Calculated properties

AM05+SOC predicts that HfZrCu (I4mm) (remark: doubtful: it includes the strain energy of another functional's geometry) has a formation enthalpy of -0.1 eV per atom.
SevenNet-0 (machine-learned potential) predicts that AlGa2NO7 (Cm, monoclinic) has a formation enthalpy of -1.5 eV per atom.
r2SCAN gives AgBSe2 (C2/c, monoclinic) a formation enthalpy of -0.1 eV per atom.
PBEsol gives KGeO2H (Cmcm, orthorhombic) a formation enthalpy of -1.0 eV per atom.
WC gives TaVSn2 (Imm2, orthorhombic) (remark: doubtful: it includes the strain energy of another functional's geometry) a formation enthalpy of 0.0 eV per atom.
rVV10 gives SnSi3S4Te4 (P1) a formation enthalpy of -0.3 eV per atom.
SevenNet-l3i5 (machine-learned potential) predicts that Ce2Co2Si3Ge3 (C2, monoclinic) has a formation enthalpy of -0.7 eV per atom.
MS0 predicts that TaPd2Al (P4/mmm, tetragonal) has a formation enthalpy of -0.7 eV per atom.